DFT results

Compound	Symmetry	Method	Density [g/cm³]	Energy relative to the most stable decomposition products [meV per atom]	E_coh per atom [eV per atom]	DOS at EF [per eV per atom]
PdAg3	Cmmm	r2SCAN	10.76	14	3.24	0.28
Mn5GaB2	I4/mcm	r2SCAN	7.02	93	4.15	0.36